Al3InN2As2 (P3m1, #156) by r2SCAN → density of states within about 0.2 eV of the Fermi level 0.072 states/eV per atom
FeGa2Al6 (P-62m) by r2SCAN+rVV10 → density of states within about 0.2 eV of the Fermi level 0.257 states/eV per atom, spin polarisation near the Fermi level 11.29 %, largest spin moment on one atom 0.719 μB
CuNaFrPo2 (I-4m2, #119) by r2SCAN → density of states within about 0.2 eV of the Fermi level 0.639 states/eV per atom
ZrHf4N4 (I4/m, #87) by HSE06 → density of states within about 0.2 eV of the Fermi level 0.321 states/eV per atom
TaSi (Pnma, #62) by LDA → density of states within about 0.2 eV of the Fermi level 0.537 states/eV per atom
PtNi3 (R-3m) by HSE06 → density of states within about 0.2 eV of the Fermi level 0.327 states/eV per atom, spin polarisation near the Fermi level -27.41 %, largest spin moment on one atom 1.128 μB
MgNiZn (Imma) by r2SCAN → density of states within about 0.2 eV of the Fermi level 0.413 states/eV per atom, Drude plasma energy (mean over directions) 5.424 eV, resistivity times mean free path, ρλ (mean over directions) 11.15 10⁻¹⁶ Ω m²
Pd2Fe2Cr (I4/mmm, #139) by HSE06 → density of states within about 0.2 eV of the Fermi level 0.460 states/eV per atom, spin polarisation near the Fermi level -57.53 %, largest spin moment on one atom 3.419 μB